DFT results

Formula & Space group & Method & Enthalpy of formation [eV atom⁻¹] & experiment \\
\hline
A15 Mo$_3$Ge & - & DFT-r2SCAN & -0.2 & formation enthalpy -21 kJ/mol \\
tetragonal BaSrHfS$_4$ & I4mm & r2SCAN+rVV10 & -2.2 & - \\
monoclinic TlH$_5$P$_2$O$_8$ & C2/c & DFT-r2SCAN & -1.6 & - \\
SrO2 & P42/mnm & DFT-r2SCAN & -2.0 & SrO2 (I4/mmm): formation enthalpy -153.6 kcal/mol (298 K) \\
Sb2Se & P-3m1 & r2SCAN+rVV10 & -0.1 & - \\
weberite-type Ag$_2$MgGaF$_7$ & - & DFT-r2SCAN & -2.6 & - \\
TlAl(SO4)2 & P-3m1 & DFT-r2SCAN & -1.8 & - \\
orthorhombic Li$_3$RhH$_4$ & Cmcm & DFT-r2SCAN & -0.5 & - \\